Calculated properties

1. amorphous InGaO_x (In/Ga = 1/2), O atom (bonded to 1 In and 2 Ga; 3.46 Å from the defect) at an O vacancy (charge +2; the missing O was bonded to 1 In and 2 Ga; nearest metals Ga at 2.0 Å, Ga at 2.1 Å, In at 2.2 Å, Ga at 3.3 Å and Ga at 3.5 Å): HSE06 on r²SCAN geometries (remark: such values missed their lab check; a learned potential made the glass) quadrupole coupling C_Q of ¹⁷O 4.90 MHz